## (100)-oriented t-ZrO2 (P42/nmc) between two molybdenum (110) electrodes shorted together, 8 cation planes thick, clamped to the polar phase's lattice, pseudocubic indices, fourfold axis in the plane along the polar phase's long axis, bcc Mo strained to fit the film, abrupt single-domain model
r2SCAN+rVV10 results
remark: not checked against measurements
E(capacitor) − E(same capacitor, polar film): 32 meV per formula unit
part of the energy relative to the polar capacitor that comes from the two interfaces and the field: -0.02 J/m²

## fcc Cu Σ5(210)[001] STGB (Pb on a host site at the boundary), one Pb per 0.14 nm² of grain boundary, 0 K tensile test along the boundary normal without Poisson contraction, 30-site bicrystal, smallest width 3.6 Å, boundary separation 12 Å, strain referenced to the pristine bicrystal length, tensile positive
DFT (PBEsol) results
normal stress at 0% elongation: -13.9 GPa
normal stress at 3% elongation: -6.9 GPa
normal stress at 6% elongation: -1.0 GPa
normal stress at 9% elongation: 3.6 GPa
normal stress at 12% elongation: 6.7 GPa
normal stress at 15% elongation: 8.4 GPa

## ZrN [Fm-3m], C trapped at a vacancy of Zr, C next to 1 N, host N displaced off the lattice sites, including the vacancy's formation, C taken from diamond, removed Zr referred to the pure element
DFT (r2SCAN) results
remark: not checked against measurements
solution energy E_sol excluding zero-point energy: 5.57 eV

## a 6-atom Fe cluster on W(110), lowest form found, unreacted with the surface
RPBE results
remark: the same calculation in r2SCAN+rVV10 missed its lab check
island binding energy per atom with respect to well-separated adatoms (> 0 if bound): 0.19 eV
E_(N−1) + E_1 − E_N (adsorbed clusters and isolated adatom): 0.36 eV
formation energy per metal atom (reference: bulk metal): 0.04 eV
E_b = (E_slab + n E_atom − E_cluster/slab)/n: 4.23 eV
energy required to break up into separate 4- and 2-atom clusters on the surface: 0.37 eV
energy required to break up into separate 3- and 3-atom clusters on the surface: 0.54 eV

## β-Ga2O3 (C2/m) with W on 2.5% of the Ga sites (9.5×10²⁰ cm⁻³), periodic array of neutral dopants, site beside 6 O, at the undoped r2SCAN lattice, no spin-orbit coupling
LAK on r2SCAN geometries results
remark: the same calculation in HSE06 missed its lab check; dopant states pin the Fermi level, so the carrier count is an estimate
E_F relative to the VB edge: 3.477 eV
absorption-edge blueshift: 0.231 eV

## the gas-phase dissociation W(PF3)2 → W(PF3) + PF3
PBE0-D3(BJ)//ωB97X-D3(BJ) results
remark: not checked against measurements; a ground state's spin is unsure
0 K bond dissociation energy: 1.75 eV

## NbAs [I41md], free-standing 1.02 nm diameter [100] nanowire, 16 atoms per repeat, as Nb8As8, 300 K, current along the wire
RPBE on rescaled r2SCAN geometries results
remark: not checked against measurements; partly reconstructed from the ideal cut
conductance in the ballistic limit: 2.54 G₀
specific ballistic conductance G_b/A: 0.238 ×10¹⁵ S/m²
ballistic G/A as a fraction of the bulk value: 4.44
CRTA conductivity divided by the bulk value at identical τ: 1.82
relative contribution of the majority spin channel to the total ballistic conductance: 52 %

## Si2N2O [Cmc21], Cu on Si's site, charge 0, spin 3/2, about C1 symmetry, nucleus: N with 2 Si at 1.68 to 1.69 Å and 1 Cu at 1.87 Å, 1.87 Å from the atom with the most spin
hybrid DFT (HSE06) results
local p-channel spin population (PAW-sphere projection): 0.192 electrons

## aqueous cleavage of the Si-O bond of Si(CH(CH3)2)(OH)2-OSiH3 (a cluster model of a low-k film or a silane's monolayer) by HF, microsolvated by 3 extra waters, 1 mol/L etchant, associative route
LC-ωPBE-D3(BJ)/SMD//B3LYP-D4 results
remark: this method missed its lab check; in ωB97M-V/SMD it lies below a neighboring minimum, so is no barrier from that side
TS2 free energy referenced to the free reactants (H-transfer step, T = 25 °C): 58.1 kJ/mol

## Si3N4 on polar GaN surfaces, Ga atom (bonded to 3 N at 1.92 to 1.98 Å; 1.8 Å from the defect's centre; 0.8 Å into the GaN from the interface at the Ga face (0001) of GaN) at an N vacancy (charge 0; spin moment 1 μB; 1.4 Å into the GaN from the interface at the Ga face (0001) of GaN) in a stack
r2SCAN ΔSCF on HSE06 geometries results
remark: atoms' shifts narrowly missed their lab check; one small model of the interface; the mean of any spin-split line; includes a move of the unpaired electrons, which photoemission may not show
ΔE_B(Ga 2p) with respect to the mean E_B inside the GaN without the defect: -0.10 eV

## the aqueous cleavage of the Si-N bond of Si(NHSiH3)F2-NHSiH3 (a cluster model of silicon nitride) by HF, 3 further explicit waters, etchant at 1 mol/L, associative path
ωB97M-V/SMD//B3LYP-D4 results
remark: this method missed its lab check; no saddle was found, so a constrained structure stands in for it
free energy of the third transition state (Si-N bond breaking) with respect to the isolated reactants at 25 °C: 0.5 kJ/mol

## wurtzite-type GaN with scandium on 25% of the cation sites, segregated to every second (0001) plane, Ga36Sc12N48 cell at zero stress, most favorable ferroelectric switching path found without constraints in 48 formula units
HSE06 on r2SCAN+rVV10 geometries results
theoretical bandgap energy (at the transition state): 3.1 eV

## α-cristobalite SiO2(101) with 4.9 single silanols per nm², O atom (in C9H23Al2O2; bonded to C and 2 Al; one of 2 alike) of the adsorbed product of the step O-SiMe3* + [AlMe2(OiPr)]2 → O-Al2Me3(OiPr)2* + SiMe4 (earlier: SiMe3(NMe2) binds at O-H and loses NMe2 as HNMe2), coverage 0.61 per nm²
HSE06 ΔSCF on r2SCAN+rVV10 geometries results
remark: not checked against measurements; the product may have lower forms
core-level O 1s binding-energy shift (relative to O bonded to C and 2 Al in gaseous [AlMe2(OiPr)]2): 0.16 eV

## gaseous Mo(NtBu)(NH2)⁺, triplet, cation of: amido(tert-butylimido)molybdenum
ωB97X-D3(BJ) results
zero-point energy: 4.144 eV

## amorphous InGaZnO4, O vacancy holding one H (charge 0; as H on metal; the missing O was bonded to 1 In, 1 Ga and 1 Zn; nearest metals Ga at 1.8 Å, Zn at 2.1 Å, In at 2.5 Å, Zn at 2.7 Å and Zn at 3.2 Å)
LAK on r2SCAN geometries results
remark: not checked against measurements; a learned potential made the glass; it may ionize in a larger cell; this form is never the stable one in HSE06
square root of the second central moment of the full EPR spectrum due to In, Ga and H hyperfine interactions: 611.7 mT
rms EPR linewidth ΔB_rms (whole pattern, In, Ga and H hyperfine structure, top-contributing nucleus left out): 22.9 mT
participation ratio (PR) of the spin density as a fraction of a roughly 170-atom cell: 0.037

## Si(100)-(2×1) with every dimer capped by one OH and one H, the OH groups aligned on one side of the row, surface O atom (bonded to H, and to Al of the adsorbate; 0.4 Å below the adsorbate-free surface's top heavy atom) beside reacted AlMe3 (split into C2H7AlO (with OH from the slab, on O) and CH3 (on Si)), adsorbed at an areal density of 0.85/nm²
HSE06 ΔSCF on r2SCAN+rVV10 geometries results
remark: its lab check passed, but had no case like this; other products may be lower
O 1s binding energy (referenced to the vacuum level of the adsorbate-free surface, calibrated to one measured line): 535.34 eV

## amorphous Zn2SiO4, reaction Si-O + HF → Si-F + H-O of one molecule with one Si-O bond, at one 1.63 Å bond picked as typical, with the attacked Si bonded to 4 O, and the leaving O to 1 Si and 2 Zn at angles of 122° and 129° to the bond
transition-state theory on r2SCAN+rVV10 results
remark: not checked against measurements; a learned potential made the glass; other bonds change too; may be several orders of magnitude too high; the search is unsure in glasses with a metal; rough, as the saddle's unstable mode wasn't resolved; a higher saddle may lie on the way; no tunnelling or back reaction
common logarithm of the rate per bond in s⁻¹ at sorption equilibrium with 1 bar of gas at 25 °C: -17.6

## SiCl4 adsorbed on Ge(100)-(2×1), with one Cl on each dimer atom, coverage 0.78 per nm², intact
RPA@PBEsol//r2SCAN+rVV10 results
remark: not checked against measurements
adsorption energy, defined as E(adsorbate/surface) − E(surface) − E(free adsorbate): -0.23 eV

## Ir-site Co at the [1-10] symmetric tilt Σ3 (112) grain boundary in CsCl-type IrAl, most favorable segregation site, 1 solute per 0.88 nm²
DFT (r2SCAN) results
minimum Co-Al distance from the solute: 2.50 Å
minimum Co-Ir distance from the solute: 2.63 Å
net Bader charge of the Co solute: -0.74 e
magnetic moment of the Co solute (Hirshfeld): 1.50 Bohr magnetons
volume of the Voronoi polyhedron around the Co solute: 13.4 Å³

## an extra Na atom in amorphous Ga2O3, charge +1, mean over cells
HSE06 on r2SCAN geometries results
remark: not checked against measurements; a learned potential made the glass
overall barrier to travel 10 Å from the most stable position: 2.68 eV

## Hf(NH)I3 adsorbed on Hf/N-terminated HfN(100)
rev-vdW-DF2 results
remark: the program warned about an electronic state
minimum adsorbate–surface Hf–N distance: 2.13 Å
shortest Hf_ads–Hf_surf distance: 3.07 Å
minimum adsorbate–surface I–Hf distance: 2.99 Å
minimum adsorbate–surface N–Hf distance: 2.12 Å
maximum Hf–I bond distance in the adsorbate: 3.00 Å
Hf-N bond length of the adsorbed species: 1.98 Å

## decomposition of adsorbed Al(CH3CH(CH2)CH3)3Cl to adsorbed Al(CH3CH(CH2)CH3)3 and adsorbed Cl on RhAl(110) terminated by both Al and Rh
harmonic transition-state theory on rev-vdW-DF2 results
remark: this method missed its lab check on barriers; the barrier may be too low, as DFT didn't follow the whole path
log10 k_fwd (s⁻¹) at 200 °C: 8.6
log10 k_fwd (s⁻¹) at 300 °C: 9.4
log10 k_fwd (s⁻¹) at 400 °C: 10.0
log10(k_rev/s⁻¹) at 300 °C, per site at unit coverages: 6.0

## substitutional hydrogen on an oxygen site, H_O, in amorphous indium gallium zinc oxide (In:Ga:Zn = 1:4:1), q = 0, d(H–Zn) = 1.67, 2.05 Å, d(H–In) = 2.15 Å, nearest H···O = 2.60 Å
DFT (r2SCAN) results
remark: a learned potential made the glass
Bader charge of H: -0.48 e

## 4H-SiC, N_{i}–Ti_{Si} complex, 4H polytype, charge -1, Cs symmetry, local vibrational mode: the highest of 4, an asymmetric C-N-Si stretch
HSE06 at r2SCAN's lattice results
vibrational frequency in the harmonic approximation: 1450 cm^-1